DFT results

Task: estimate the RPBE ΔSCF on r²SCAN+rVV10 geometries result for a Co atom (bonded to 6 C, and to 3 Ir of the surface) of intact adsorbed CoCp2 on pristine iridium (111) substrate (coverage 0.98 × 10¹⁴ cm⁻²) (remark: not checked against measurements; partly dissociated, with a bond stretched by over 18%; may be in another magnetic state; less sure for a transition metal in a compound).
Answer: core-level Co 2p3/2 binding-energy shift (relative to Co bonded to 7 C in gaseous CoCp(CO)2, after adding the adsorbate-free surface's work function) -2.71 eV

Q: What does PBEsol ΔSCF on r²SCAN+rVV10 geometries give for a surface Co atom (bonded to 9 Co, and to Cl and W of the adsorbate; 0.1 Å above the adsorbate-free surface's top heavy atom; one of 4 alike) beside reacted WCl6 (split into Cl4W (on Co) and 2 × Cl (on Co)) on pristine cobalt (0001) substrate (coverage 1.19 × 10¹⁴ cm⁻²) (remark: its lab check passed, but had no case like this; other products may be lower; about the mean of a spin-split line)?
A: The Co 2p3/2 core-level shift with respect to the substrate line is -0.21 eV.